With r²SCAN+rVV10, we obtain for an I atom (bonded to Hf, and to 3 Ru of the surface; one of 2 alike) of intact adsorbed HfI4 on bare (0001)-oriented ruthenium surface (at a coverage of 0.99/nm²) (remark: partly dissociated, with a bond stretched by over 18%) a d_I-Hf of 3.17 Å, a shortest adsorbate–surface I–Ru distance of 2.74 Å, a length of the longest bond from iodine to surface ruthenium of 2.83 Å and a vertical position with respect to the top non-H surface atom prior to adsorption of 2.3 Å. Calculations on an I atom (in HfI3; bonded to Hf, and to Ir of the surface; one of 3 alike) of reacted HfI4 (split into HfI3 (on Ir) and I (on Ir)) on bare Ir(111) (coverage 0.98 per nm²) with r²SCAN+rVV10 (remark: other products may be lower) yield a d_I-Hf of 2.92 Å, a bond length between adsorbate I and surface Ir of 2.78 Å and a vertical position with respect to the top non-H surface atom prior to adsorption of 2.8 Å.